Computed values

Within LAK with a full core hole on r2SCAN geometries, an O atom (neighbours Ga at 1.81 Å (which has 4 O), Zn at 1.92 Å (4 O), Zn at 1.94 Å (4 O)) in amorphous Ga-Zn oxide (Ga:Zn = 1:2) (defect-free, quenched sample 1, 1 eV broadening, energy scale calibrated to ZnO's measured peak) (remark: such values missed their lab check; a learned potential made the glass) is found to have an O K-edge XANES onset energy at σ = 0.25 Mb of 532.18 eV, an E_centroid (O K-edge XAS, 528–548 eV) of 538.86 eV, a X-ray absorption peak energy E_p (O K edge, 1st of 4 peaks) of 534.0 eV, a position of the 2nd of 4 oxygen K-edge absorption peaks of 535.2 eV, a photon energy at the 3rd of 4 O K-edge absorption maxima of 537.1 eV and an energy position of peak 4 of 4 in the O K-edge X-ray absorption near-edge structure of 542.2 eV.
Within r2SCAN with half a core hole, an O atom (neighbours Ga at 1.79 Å (which has 4 O), Zn at 1.96 Å (4 O), Zn at 1.99 Å (4 O), Zn at 2.38 Å (5 O)) in amorphous Ga-Zn oxide (Ga:Zn = 5:1) (defect-free, quenched sample 6, 1 eV broadening, energy scale calibrated to ZnO's measured peak) (remark: such values missed their lab check; a learned potential made the glass) is found to have an O K-edge XANES onset energy at σ = 0.25 Mb of 532.31 eV, an E_centroid (O K-edge XAS, 528–548 eV) of 538.94 eV, a X-ray absorption peak energy E_p (O K edge, 1st of 2 peaks) of 535.5 eV and a position of the 2nd of 2 oxygen K-edge absorption peaks of 538.0 eV.
Within LAK with a full core hole on r2SCAN geometries, an O atom (neighbours Ga at 1.94 Å (which has 4 O), Zn at 2.00 Å (4 O), In at 2.17 Å (5 O), In at 2.25 Å (5 O); 1.8 Å from the defect) at an O vacancy (charge +2; the missing O was bonded to 2 In and 1 Ga; nearest metals Ga at 1.7 Å, In at 2.5 Å, In at 2.7 Å, Zn at 3.1 Å and In at 3.4 Å) in low-density amorphous InGaZnO₄ (4.75 g/cm³) (1 eV smearing, energy calibration from the experimental ZnO peak position) (remark: such values missed their lab check; a learned potential made the glass) is found to have an O K-edge XANES onset energy at σ = 0.25 Mb of 531.95 eV, an E_centroid (O K-edge XAS, 528–548 eV) of 538.54 eV, a X-ray absorption peak energy E_p (O K edge, 1st of 3 peaks) of 534.1 eV, a position of the 2nd of 3 oxygen K-edge absorption peaks of 537.7 eV and a photon energy at the 3rd of 3 O K-edge absorption maxima of 546.5 eV.
Within r2SCAN with half a core hole, an O atom (neighbours Ga at 1.88 Å (which has 4 O), Ga at 1.93 Å (5 O), Zn at 1.94 Å (4 O)) in amorphous gallium zinc oxide with an atomic Ga:Zn ratio of 2:1 (quenched structure 6, no defects, broadening of 1 eV, energy axis shifted so the ZnO peak matches experiment) (remark: such values missed their lab check; a learned potential made the glass) is found to have an O K-edge XANES onset energy at σ = 0.25 Mb of 532.49 eV, an E_centroid (O K-edge XAS, 528–548 eV) of 539.03 eV, a X-ray absorption peak energy E_p (O K edge, 1st of 2 peaks) of 534.8 eV and a position of the 2nd of 2 oxygen K-edge absorption peaks of 540.1 eV.
Within LAK with a full core hole on r2SCAN geometries, an O atom (neighbours In at 2.01 Å (which has 5 O), In at 2.11 Å (5 O), In at 2.19 Å (5 O); 2.63 Å from the defect) at an O vacancy (charge +2; the missing O was bonded to 3 In and 1 Ga; nearest metals In at 2.3 Å, In at 2.4 Å, Ga at 2.4 Å, In at 2.5 Å and Ga at 3.7 Å) in In-Ga-Zn oxide (amorphous, 3:2:1 metal atomic ratio) (1 eV smearing, energy calibration from the experimental ZnO peak position) (remark: such values missed their lab check; a learned potential made the glass) is found to have an O K-edge XANES onset energy at σ = 0.25 Mb of 530.28 eV, an E_centroid (O K-edge XAS, 528–548 eV) of 538.28 eV, a X-ray absorption peak energy E_p (O K edge, 1st of 4 peaks) of 530.6 eV, a position of the 2nd of 4 oxygen K-edge absorption peaks of 532.7 eV, a photon energy at the 3rd of 4 O K-edge absorption maxima of 539.9 eV and an energy position of peak 4 of 4 in the O K-edge X-ray absorption near-edge structure of 544.9 eV.
An O atom (neighbours Zn at 1.92 Å (which has 4 O), Zn at 2.01 Å (4 O), Zn at 2.07 Å (4 O), Zn at 2.12 Å (5 O)) in amorphous indium zinc oxide with an atomic In:Zn ratio of 1:5 (quenched structure 6, no defects, broadening of 1 eV, energy axis shifted so the ZnO peak matches experiment) was studied in r2SCAN with half a core hole (remark: such values missed their lab check; a learned potential made the glass), where its O K-edge XANES onset energy at σ = 0.25 Mb equals 531.78 eV, its E_centroid (O K-edge XAS, 528–548 eV) equals 538.68 eV, its X-ray absorption peak energy E_p (O K edge, 1st of 4 peaks) equals 535.1 eV, its position of the 2nd of 4 oxygen K-edge absorption peaks equals 537.6 eV, its photon energy at the 3rd of 4 O K-edge absorption maxima equals 543.5 eV and its energy position of peak 4 of 4 in the O K-edge X-ray absorption near-edge structure equals 547.1 eV.
Within r2SCAN with a full core hole, an O atom (neighbours Ga at 1.91 Å (which has 4 O), In at 2.25 Å (5 O), In at 2.26 Å (5 O), In at 2.53 Å (6 O); 3.18 Å from the defect) at an O vacancy (charge +2; the missing O was bonded to 2 In and 2 Ga; nearest metals Ga at 2.3 Å, In at 2.3 Å, Ga at 2.4 Å, In at 2.6 Å and Ga at 3.4 Å) in amorphous indium gallium oxide with an atomic In:Ga ratio of 3:1 (1 eV smearing, energy calibration from the experimental ZnO peak position) (remark: such values missed their lab check; a learned potential made the glass; includes a lasting rearrangement of the glass) is found to have an O K-edge XANES onset energy at σ = 0.25 Mb of 531.80 eV, an E_centroid (O K-edge XAS, 528–548 eV) of 537.86 eV, a X-ray absorption peak energy E_p (O K edge, 1st of 2 peaks) of 533.4 eV and a position of the 2nd of 2 oxygen K-edge absorption peaks of 538.0 eV.
Within LAK with a full core hole on r2SCAN geometries, an O atom (neighbours Ga at 1.80 Å (which has 4 O), Ga at 1.86 Å (4 O), In at 2.50 Å (6 O)) in amorphous In-Ga-Zn oxide (In:Ga:Zn = 1:4:1) (defect-free, quenched sample 1, 1 eV broadening, energy scale calibrated to ZnO's measured peak) (remark: such values missed their lab check; a learned potential made the glass) is found to have an O K-edge XANES onset energy at σ = 0.25 Mb of 532.05 eV, an E_centroid (O K-edge XAS, 528–548 eV) of 538.26 eV, a X-ray absorption peak energy E_p (O K edge, 1st of 4 peaks) of 533.9 eV, a position of the 2nd of 4 oxygen K-edge absorption peaks of 536.9 eV, a photon energy at the 3rd of 4 O K-edge absorption maxima of 542.2 eV and an energy position of peak 4 of 4 in the O K-edge X-ray absorption near-edge structure of 546.1 eV.
Within r2SCAN with a full core hole, an O atom (neighbours In at 2.16 Å (which has 6 O), In at 2.19 Å (6 O), In at 2.20 Å (6 O), In at 2.39 Å (5 O)) in amorphous indium zinc oxide with an atomic In:Zn ratio of 2:1 (quenched structure 5, no defects, broadening of 1 eV, energy axis shifted so the ZnO peak matches experiment) (remark: such values missed their lab check; a learned potential made the glass) is found to have an O K-edge XANES onset energy at σ = 0.25 Mb of 531.06 eV, an E_centroid (O K-edge XAS, 528–548 eV) of 538.16 eV, a X-ray absorption peak energy E_p (O K edge, 1st of 3 peaks) of 532.7 eV, a position of the 2nd of 3 oxygen K-edge absorption peaks of 537.3 eV and a photon energy at the 3rd of 3 O K-edge absorption maxima of 541.9 eV.
An O atom (of a hydroxyl; neighbours Ga at 1.88 Å (which has 5 O), Zn at 2.02 Å (4 O); H at 0.994 Å; 0.99 Å from the defect) at interstitial H (charge +1; as a hydroxyl; nearest metals Zn at 2.2 Å, Ga at 2.3 Å, Zn at 2.4 Å, Zn at 2.6 Å and Ga at 2.6 Å) in amorphous gallium zinc oxide with an atomic Ga:Zn ratio of 1:1 (1 eV smearing, energy calibration from the experimental ZnO peak position) was studied in LAK with a full core hole on r2SCAN geometries (remark: such values missed their lab check; a learned potential made the glass), where its O K-edge XANES onset energy at σ = 0.25 Mb equals 533.91 eV, its E_centroid (O K-edge XAS, 528–548 eV) equals 539.46 eV and its photon energy at the only peak of the oxygen K-edge X-ray absorption spectrum equals 538.7 eV.
Within r2SCAN with half a core hole, an O atom (of a hydroxyl; neighbours In at 2.23 Å (which has 6 O), In at 2.30 Å (6 O), In at 2.48 Å (6 O); H at 0.974 Å; 0.97 Å from the defect) at interstitial H (charge +1; as a hydroxyl; nearest metals In at 2.6 Å, Zn at 2.7 Å, In at 2.8 Å, In at 2.8 Å and Ga at 2.9 Å) in In-Ga-Zn oxide (amorphous, 5:1:6 metal atomic ratio) (1 eV smearing, energy calibration from the experimental ZnO peak position) (remark: such values missed their lab check; a learned potential made the glass) is found to have an O K-edge XANES onset energy at σ = 0.25 Mb of 533.29 eV, an E_centroid (O K-edge XAS, 528–548 eV) of 539.58 eV, a X-ray absorption peak energy E_p (O K edge, 1st of 3 peaks) of 535.1 eV, a position of the 2nd of 3 oxygen K-edge absorption peaks of 536.9 eV and a photon energy at the 3rd of 3 O K-edge absorption maxima of 538.9 eV.
An O atom (neighbours Zn at 1.89 Å (which has 4 O), In at 2.13 Å (6 O), In at 2.19 Å (6 O), In at 2.23 Å (5 O)) in amorphous In-Zn oxide (In:Zn = 5:1) (defect-free, quenched sample 5, 1 eV broadening, energy scale calibrated to ZnO's measured peak) was studied in r2SCAN with half a core hole (remark: such values missed their lab check; a learned potential made the glass), where its O K-edge XANES onset energy at σ = 0.25 Mb equals 531.66 eV, its E_centroid (O K-edge XAS, 528–548 eV) equals 538.82 eV, its X-ray absorption peak energy E_p (O K edge, 1st of 2 peaks) equals 534.7 eV and its position of the 2nd of 2 oxygen K-edge absorption peaks equals 539.3 eV.
An O atom (neighbours Zn at 2.03 Å (which has 5 O), In at 2.11 Å (5 O), In at 2.16 Å (6 O), In at 2.28 Å (7 O)) in amorphous In-Ga-Zn oxide (In:Ga:Zn = 10:1:1) (defect-free, quenched sample 6, 1 eV broadening, energy scale calibrated to ZnO's measured peak) was studied in r2SCAN with a full core hole (remark: such values missed their lab check; a learned potential made the glass), where its O K-edge XANES onset energy at σ = 0.25 Mb equals 531.37 eV, its E_centroid (O K-edge XAS, 528–548 eV) equals 538.62 eV, its X-ray absorption peak energy E_p (O K edge, 1st of 3 peaks) equals 534.0 eV, its position of the 2nd of 3 oxygen K-edge absorption peaks equals 538.3 eV and its photon energy at the 3rd of 3 O K-edge absorption maxima equals 545.6 eV.
An O atom (neighbours Ga at 1.78 Å (which has 4 O), Ga at 1.83 Å (4 O), Zn at 2.00 Å (4 O)) in amorphous gallium zinc oxide with an atomic Ga:Zn ratio of 1:5 (quenched structure 1, no defects, broadening of 1 eV, energy axis shifted so the ZnO peak matches experiment) was studied in r2SCAN with a full core hole (remark: such values missed their lab check; a learned potential made the glass), where its O K-edge XANES onset energy at σ = 0.25 Mb equals 532.45 eV, its E_centroid (O K-edge XAS, 528–548 eV) equals 538.97 eV, its X-ray absorption peak energy E_p (O K edge, 1st of 3 peaks) equals 536.7 eV, its position of the 2nd of 3 oxygen K-edge absorption peaks equals 541.0 eV and its photon energy at the 3rd of 3 O K-edge absorption maxima equals 544.7 eV.
Within r2SCAN with half a core hole, an O atom (neighbours Zn at 1.93 Å (which has 4 O), Zn at 1.94 Å (4 O), Zn at 1.94 Å (4 O), In at 2.26 Å (6 O)) in amorphous indium zinc oxide with an atomic In:Zn ratio of 1:3 (quenched structure 5, no defects, broadening of 1 eV, energy axis shifted so the ZnO peak matches experiment) (remark: such values missed their lab check; a learned potential made the glass) is found to have an O K-edge XANES onset energy at σ = 0.25 Mb of 531.82 eV, an E_centroid (O K-edge XAS, 528–548 eV) of 539.04 eV, a X-ray absorption peak energy E_p (O K edge, 1st of 3 peaks) of 533.4 eV, a position of the 2nd of 3 oxygen K-edge absorption peaks of 538.4 eV and a photon energy at the 3rd of 3 O K-edge absorption maxima of 542.6 eV.
Within LAK with a full core hole on r2SCAN geometries, an O atom (of a hydroxyl; neighbours Ga at 1.90 Å (which has 4 O), Zn at 2.07 Å (5 O); H at 0.978 Å; 0.98 Å from the defect) at interstitial H (charge +1; as a hydroxyl; nearest metals Ga at 2.4 Å, Zn at 2.6 Å, Zn at 2.8 Å, Ga at 2.8 Å and In at 3.0 Å) in In-Ga-Zn oxide (amorphous, 1:1:2 metal atomic ratio) (1 eV smearing, energy calibration from the experimental ZnO peak position) (remark: such values missed their lab check; a learned potential made the glass) is found to have an O K-edge XANES onset energy at σ = 0.25 Mb of 534.10 eV, an E_centroid (O K-edge XAS, 528–548 eV) of 539.06 eV and a photon energy at the only peak of the oxygen K-edge X-ray absorption spectrum of 537.0 eV.
Within r2SCAN with half a core hole, an O atom (neighbours Ga at 1.88 Å (which has 4 O), In at 2.18 Å (5 O), In at 2.25 Å (4 O), In at 2.34 Å (5 O); 2.6 Å from the defect) at an O vacancy (charge 0; the missing O was bonded to 3 In; nearest metals In at 1.9 Å, In at 2.0 Å, In at 2.6 Å, Ga at 2.7 Å and Ga at 3.2 Å) in In-Ga-Zn oxide (amorphous, 2:1:3 metal atomic ratio) (1 eV smearing, energy calibration from the experimental ZnO peak position) (remark: such values missed their lab check; a learned potential made the glass) is found to have an O K-edge XANES onset energy at σ = 0.25 Mb of 531.14 eV, an E_centroid (O K-edge XAS, 528–548 eV) of 538.40 eV, a X-ray absorption peak energy E_p (O K edge, 1st of 5 peaks) of 532.4 eV, a position of the 2nd of 5 oxygen K-edge absorption peaks of 533.8 eV, a photon energy at the 3rd of 5 O K-edge absorption maxima of 536.2 eV and an energy position of peak 4 of 5 in the O K-edge X-ray absorption near-edge structure of 539.0 eV.
An O atom (of a hydroxyl; neighbours In at 2.11 Å (which has 6 O), Zn at 2.13 Å (5 O); H at 1.008 Å; 1.01 Å from the defect) at interstitial H (charge +1; as a hydroxyl; nearest metals In at 2.5 Å, In at 2.6 Å, Zn at 2.6 Å, In at 2.7 Å and Zn at 2.7 Å) in In-Ga-Zn oxide (amorphous, 5:1:3 metal atomic ratio) (1 eV smearing, energy calibration from the experimental ZnO peak position) was studied in r2SCAN with half a core hole (remark: such values missed their lab check; a learned potential made the glass), where its O K-edge XANES onset energy at σ = 0.25 Mb equals 532.86 eV, its E_centroid (O K-edge XAS, 528–548 eV) equals 539.88 eV, its X-ray absorption peak energy E_p (O K edge, 1st of 2 peaks) equals 536.0 eV and its position of the 2nd of 2 oxygen K-edge absorption peaks equals 540.7 eV.
Within LAK with a full core hole on r2SCAN geometries, an O atom (neighbours Zn at 1.93 Å (which has 4 O), Zn at 2.01 Å (5 O), Zn at 2.10 Å (4 O), In at 2.14 Å (5 O); 2.03 Å from the defect) at an O vacancy (charge +2; the missing O was bonded to 2 In and 2 Zn; nearest metals In at 2.4 Å, In at 2.4 Å, Zn at 2.5 Å, Zn at 2.5 Å and Zn at 2.8 Å) in amorphous indium zinc oxide with an atomic In:Zn ratio of 1:2 (1 eV smearing, energy calibration from the experimental ZnO peak position) (remark: such values missed their lab check; a learned potential made the glass; includes a lasting rearrangement of the glass) is found to have an O K-edge XANES onset energy at σ = 0.25 Mb of 531.82 eV, an E_centroid (O K-edge XAS, 528–548 eV) of 538.13 eV, a X-ray absorption peak energy E_p (O K edge, 1st of 2 peaks) of 533.7 eV and a position of the 2nd of 2 oxygen K-edge absorption peaks of 536.5 eV.
Within r2SCAN with half a core hole, an O atom (neighbours Ga at 1.87 Å (which has 4 O), Ga at 1.88 Å (5 O), Ga at 1.91 Å (5 O)) in amorphous In-Ga oxide (In:Ga = 1:5) (defect-free, quenched sample 7, 1 eV broadening, energy scale calibrated to ZnO's measured peak) (remark: such values missed their lab check; a learned potential made the glass) is found to have an O K-edge XANES onset energy at σ = 0.25 Mb of 532.95 eV, an E_centroid (O K-edge XAS, 528–548 eV) of 539.45 eV, a X-ray absorption peak energy E_p (O K edge, 1st of 3 peaks) of 535.2 eV, a position of the 2nd of 3 oxygen K-edge absorption peaks of 537.2 eV and a photon energy at the 3rd of 3 O K-edge absorption maxima of 541.8 eV.
Within r2SCAN with a full core hole, an O atom (neighbours In at 2.03 Å (which has 5 O), In at 2.04 Å (6 O), In at 2.10 Å (6 O)) in amorphous indium gallium oxide with an atomic In:Ga ratio of 1:1 (quenched structure 7, no defects, broadening of 1 eV, energy axis shifted so the ZnO peak matches experiment) (remark: such values missed their lab check; a learned potential made the glass) is found to have an O K-edge XANES onset energy at σ = 0.25 Mb of 531.70 eV, an E_centroid (O K-edge XAS, 528–548 eV) of 538.57 eV, a X-ray absorption peak energy E_p (O K edge, 1st of 2 peaks) of 533.5 eV and a position of the 2nd of 2 oxygen K-edge absorption peaks of 539.2 eV.
An O atom (neighbours Ga at 1.98 Å (which has 4 O), Zn at 2.11 Å (4 O), In at 2.12 Å (5 O), Ga at 2.22 Å (5 O); 2.39 Å from the defect) at an O vacancy (charge 0; the missing O was bonded to 3 In and 1 Ga; nearest metals In at 1.5 Å, Ga at 1.8 Å, In at 2.3 Å, In at 2.4 Å and Zn at 3.0 Å) in In-Ga-Zn oxide (amorphous, 3:1:2 metal atomic ratio) (1 eV smearing, energy calibration from the experimental ZnO peak position) was studied in r2SCAN with half a core hole (remark: such values missed their lab check; a learned potential made the glass; it may ionize in a larger cell), where its O K-edge XANES onset energy at σ = 0.25 Mb equals 530.95 eV, its E_centroid (O K-edge XAS, 528–548 eV) equals 538.52 eV, its X-ray absorption peak energy E_p (O K edge, 1st of 3 peaks) equals 534.9 eV, its position of the 2nd of 3 oxygen K-edge absorption peaks equals 537.5 eV and its photon energy at the 3rd of 3 O K-edge absorption maxima equals 545.5 eV.
An O atom (neighbours Zn at 1.96 Å (which has 4 O), Zn at 2.00 Å (4 O), Zn at 2.05 Å (4 O), Zn at 2.19 Å (4 O), In at 2.60 Å (6 O)) in amorphous In-Ga-Zn oxide (In:Ga:Zn = 1:3:6) (defect-free, quenched sample 5, 1 eV broadening, energy scale calibrated to ZnO's measured peak) was studied in r2SCAN with half a core hole (remark: such values missed their lab check; a learned potential made the glass), where its O K-edge XANES onset energy at σ = 0.25 Mb equals 531.89 eV, its E_centroid (O K-edge XAS, 528–548 eV) equals 538.42 eV, its X-ray absorption peak energy E_p (O K edge, 1st of 3 peaks) equals 534.9 eV, its position of the 2nd of 3 oxygen K-edge absorption peaks equals 537.0 eV and its photon energy at the 3rd of 3 O K-edge absorption maxima equals 539.6 eV.
Within r2SCAN with half a core hole, an O atom (neighbours Ga at 1.86 Å (which has 4 O), Ga at 1.88 Å (5 O), Ga at 1.95 Å (5 O)) in Ga₂O₃ with an amorphous structure (quenched structure 6, no defects, broadening of 1 eV, energy axis shifted so the ZnO peak matches experiment) (remark: such values missed their lab check; a learned potential made the glass) is found to have an O K-edge XANES onset energy at σ = 0.25 Mb of 533.11 eV, an E_centroid (O K-edge XAS, 528–548 eV) of 539.30 eV, a X-ray absorption peak energy E_p (O K edge, 1st of 2 peaks) of 538.1 eV and a position of the 2nd of 2 oxygen K-edge absorption peaks of 542.1 eV.
An O atom (neighbours Ga at 1.83 Å (which has 4 O), Ga at 1.86 Å (5 O), Zn at 2.24 Å (4 O)) in In-Ga-Zn oxide (amorphous, 2:3:1 metal atomic ratio) (quenched structure 2, no defects, broadening of 1 eV, energy axis shifted so the ZnO peak matches experiment) was studied in LAK with a full core hole on r2SCAN geometries (remark: such values missed their lab check; a learned potential made the glass), where its O K-edge XANES onset energy at σ = 0.25 Mb equals 532.31 eV, its E_centroid (O K-edge XAS, 528–548 eV) equals 538.49 eV, its X-ray absorption peak energy E_p (O K edge, 1st of 2 peaks) equals 533.9 eV and its position of the 2nd of 2 oxygen K-edge absorption peaks equals 537.3 eV.
Within r2SCAN with half a core hole, a hydroxyl's O at interstitial H (charge +1) in In-Ga-Zn oxide (amorphous, 1:2:1 metal atomic ratio) (remark: such values missed their lab check; a learned potential made the glass; some sites include a lasting rearrangement of the glass) is found to have an O K-edge onset (σ = 0.25 Mb, 1 eV broadening, calibrated to expt. ZnO peak, avg. of 32 sites) of 534.03 eV, an O K-edge XANES onset energy (minimum across 32 sites, 0.25 Mb cross-section criterion, 1 eV broadening, energy scale aligned with the measured ZnO peak) of 533.11 eV, a photon energy at which the O K-edge absorption cross-section rises to 0.25 Mb (highest of 32 sites, 1 eV broadening, calibrated on the experimental ZnO peak) of 534.84 eV, a 1σ dispersion in the onset position of the oxygen K absorption edge over 32 sites of 0.53 eV, an O K-edge onset for O bonded to 2 Ga (σ = 0.25 Mb, 1 eV broadening, calibrated to expt. ZnO peak, avg. of 8 sites) of 534.53 eV and an O K-edge absorption onset averaged over the 5 sites bonded to 1 Ga and 1 Zn (0.25 Mb threshold, 1 eV broadening, calibrated to the measured ZnO peak) of 534.22 eV.
An O atom (neighbours Zn at 1.94 Å (which has 4 O), Zn at 2.04 Å (4 O), In at 2.17 Å (6 O), In at 2.45 Å (4 O); 3.85 Å from the defect) at an O vacancy (charge 0; the missing O was bonded to 1 In and 2 Zn; nearest metals Zn at 1.7 Å, In at 1.8 Å, Zn at 2.3 Å, Zn at 3.4 Å and Zn at 3.5 Å) in amorphous indium zinc oxide with an atomic In:Zn ratio of 1:1 (1 eV smearing, energy calibration from the experimental ZnO peak position) was studied in r2SCAN with half a core hole (remark: such values missed their lab check; a learned potential made the glass; the structure isn't a minimum in HSE06), where its O K-edge XANES onset energy at σ = 0.25 Mb equals 531.32 eV, its E_centroid (O K-edge XAS, 528–548 eV) equals 538.31 eV, its X-ray absorption peak energy E_p (O K edge, 1st of 3 peaks) equals 534.5 eV, its position of the 2nd of 3 oxygen K-edge absorption peaks equals 537.7 eV and its photon energy at the 3rd of 3 O K-edge absorption maxima equals 546.1 eV.